First-principles data

HSE06 run on Co₃AuSn₂, (101̄0)-oriented film, slab thickness of about 11 Å, indexed in the ordered cell, Sn atoms nearest the surface replaced with Bi finished: calculated VBM–CBM gap = 0.00 eV
OFR2 run on RbKCl2 (Fm-3m), (110) surface, 5.4 Å film finished: calculated VBM–CBM gap = 4.43 eV